DFT results

We ran r2SCAN+rVV10 on the band of the antisymmetric C-H stretch of CH3 bonded to C (4 modes per cell) at the reacting site before the step O-H* + (O)2Hf(NEtMe)2* → (O)3Hf(NEtMe)* + HNEtMe (earlier: Hf(NEtMe)4 binds at O-H and loses NEtMe as HNEtMe, then the grafted group loses NEtMe as HNEtMe to another O-H) on amorphous SiO2 slab bearing 4.1 OH per square nanometer of surface (supercell cross-section 1.5 nm²) (remark: not checked against measurements; one small patch, and a learned potential made the glass) and found that its infrared intensity I_⊥ (per cell, field perpendicular to the surface plane) is 8.5 km/mol.